Task: estimate the MACE-MPA-0 (machine-learned potential) result for a ScSnZn(010) slab (Pnma) (4.3 Å film).
Answer: surface energy 0.81 J/m²

Task: estimate the r²SCAN result for AlFeRuTa (F-43m).
Answer: mean electron effective mass 0.24 electron masses

Task: estimate the SevenNet-l3i5+D3(BJ) (machine-learned potential) result for AlNbO8ScTa (Cm).
Answer: shear modulus (Hill average) 55.30 GPa, Young's modulus (Hill average) 149.7 GPa, highest zone-centre vibration of the computed cell 897.0 cm⁻¹, energy of mixing from Al2TaNbO8 and Sc2TaNbO8 in the Cm structure 29.34 meV/atom, Poisson's ratio (Hill average) 0.353 and longitudinal speed of sound in a polycrystal 6.940 km/s

Q: What does optB88-vdW give for Ca2Na3O6Ta (Fddd)?
A: The calculated smallest direct gap is 4.497 eV.

Task: estimate the r2SCAN+D3(BJ)-ATM result for the (11-20) surface of CaHfO3 (R-3) (8.3 Å film).
Answer: surface energy 1.54 J/m²

Q: What does LDA give for cadmium at the silver position (CdAg) in β-silver aluminum oxide (1 in 8) (remark: doubtful: it includes the strain energy of another functional's geometry)?
A: The substitution energy is -0.90 eV.

Q: What does GGA-PBEsol give for a FeNiPt2(100) slab (I-4m2) (3.7 Å film)?
A: The net magnetic moment is 1.18 μB per atom.

Q: What does r²SCAN give for Ni7Zn (Fm-3m)?
A: The lattice constant a is 7.005 Å.

Q: What does optB88-vdW give for a CsRbSbTl(010) slab (Imm2) (12.4 Å film)?
A: The electron affinity is 1.98 eV.

Q: What does WC give for neutral nickel on the scandium site (NiSc) in F5NiSc (C2/c) (28-atom cell) (remark: not the ground state)?
A: The net spin moment of the cell is 11 μB and the largest spin moment on one atom is 1.837 μB.

Q: What does LDA give for a neutral Ni vacancy (next to 6 Al and 4 Ni) in CaNi5Al7 (Imm2) (26-atom cell)?
A: The density of states within about 0.4 eV of the Fermi level is 0.487 states/eV per atom.

Task: estimate the GGA-PBEsol result for BaZnGa (Pnma).
Answer: density of states within about 0.4 eV of the Fermi level 0.645 states/eV per atom

Task: estimate the PBEsol+D3(BJ) result for a free-standing 2D crystal of I2SSb2Se (Pm) (3 layers) (remark: doubtful).
Answer: electron affinity 4.60 eV

Task: estimate the r²SCAN result for sodium at the vanadium position (Na_V) in A15 PdV3 (1 in 24).
Answer: substitution energy 2.83 eV

Q: What does GGA-PBEsol give for a Co2Ga2Sr(100) slab (I4/mmm) (8.3 Å film)?
A: The calculated band gap is 0.00 eV.

Q: What does r²SCAN give for a neutral potassium-site vacancy (VK) in K2O6RuTi (Fm-3m) (40-atom cell)?
A: The mean outward shift of the defect site's first shell of neighbours is -0.001 Å and the largest shift of a host atom is 0.041 Å.

Q: What does r²SCAN give for a neutral Ag vacancy in Rb2AgBr3Cl (Amm2) (28-atom cell)?
A: The mean outward shift of the defect site's first shell of neighbours is 0.477 Å and the largest shift of a host atom is 0.543 Å.

Task: estimate the r²SCAN result for neutral zinc on the cadmium site (ZnCd) in Cd3Se4Zn (P-43m) (32-atom cell).
Answer: mean outward shift of the defect site's first shell of neighbours -0.162 Å and largest shift of a host atom 0.162 Å

Q: What does vdW-DF-C09 give for OS5W2 (I4/mmm)?
A: The volume is 22.9 Å³ per atom.

Q: What does HISS give for a MoN2Zn(11-20) slab (P6_3/mmc) (7.2 Å film)?
A: The calculated band gap is 1.12 eV.

Q: What does SCAN+rVV10 give for the (100) surface of Rh2InSn (I4/mmm) (6.5 Å film)?
A: The surface energy is 1.22 J/m².

Task: estimate the HSE result for the (100) surface plane of TiSi (titanium monosilicide) (Cmmm) (16.2 Å film).
Answer: work function 3.83 eV

Q: What does AM05 give for a neutral arsenic-site vacancy (VAs) (site 2 of 2) in As2Ga6P3Sb (Pm) (24-atom cell) (remark: doubtful)?
A: The net spin moment of the cell is 0.381 μB and the largest spin moment on one atom is 0.039 μB.

Task: estimate the vdW-DF-C09 result for Ag2Pt3 (R-3m) (remark: doubtful: it includes the strain energy of another functional's geometry).
Answer: formation energy -0.01 eV per atom

Q: What does PBEsol+DMFT give for a neutral manganese-site vacancy (VMn) in Ir3La2Mn (R-3m) (24-atom cell)?
A: The largest lasting moment of a d shell in the paramagnet is 3.313 μB and the largest instantaneous moment of a d shell is 3.544 μB.

Task: estimate the MACE-MPA-0 (machine-learned potential) result for the (001) surface plane of Ba2GeO4 (barium orthogermanate) (I4/mmm) (19.4 Å film).
Answer: surface energy 0.42 J/m²

Q: What does HSE06+D3 give for SSb6Se6Te2 (Cm)?
A: The calculated band gap is 0.53 eV.

Q: What does WC give for a Cs4O4Rh(100) slab (I4/m) (17.2 Å film) (remark: not the ground state)?
A: The largest spin moment on one atom is 1.520 μB.

Task: estimate the GGA-PBEsol result for the (001) surface of AuSn5P4 (I4/mmm) (13.8 Å film).
Answer: surface energy 0.47 J/m²

Q: What does GGA-PBEsol give for neutral copper on the gold site (CuAu) (next to 3 Bi, 2 Cu and 3 Sn) in Au2BiCu2Sn3 (P3m1) (32-atom cell, from the pure elements)?
A: The formation energy is 0.41 eV.

Task: estimate the MACE-MPA-0+D3(BJ) (machine-learned potential) result for Bi substituting for S (site 1 of 3) in Ag2CdSiS4 (Pmn21) (1 in 16).
Answer: substitution energy 2.33 eV

Q: What does revTPSS give for rhodium at the silicon position (RhSi) in FeSi2 (iron disilicide) (P4/mmm) (1 in 16)?
A: The density of states within about 0.4 eV of the Fermi level is 0.374 states/eV per atom.